AlAs (F-43m) (in hydrostatic tension) was studied in r²SCAN, where its triaxial modulus 3B (three times the bulk modulus) equals 228 GPa.